Calculated properties

W2TeSSe2 (Pm) was studied in DFT-r2SCAN (remark: doubtful: it includes the strain energy of another functional's geometry), where its ΔHf equals -0.52 eV/atom.
Within DFT-PBE, SiGe (R3̄m, #166) is found to have a ΔHf of 0.02 eV/atom.
ScSiGeNbTe₈ (Cm, #8) was studied in DFT-r2SCAN (remark: doubtful: it includes the strain energy of another functional's geometry), where its ΔHf equals -0.41 eV/atom.
Within r²SCAN+rVV10, a 2D sheet of TaSnSe₄ (P2/m, #10) (1 layer thick) is found to have a ΔHf of -0.57 eV/atom.